Computed values

Task: estimate the r2SCAN+rVV10 result for an I atom (bonded to Si, and to Si and Co of the surface; one of 2 alike) of intact adsorbed SiI4 on bare CoSi2(111), ending in a Si-Co-Si trilayer (coverage 0.91 per nm²) (remark: at best metastable, as a reacted form is lower).
Answer: bonded I–Si distance 2.81 Å, iodine–silicon bond distance to the surface 2.72 Å, iodine–cobalt bond distance to the surface 2.76 Å and height z (z = 0 at the top heavy atom of the adsorbate-free surface) 2.1 Å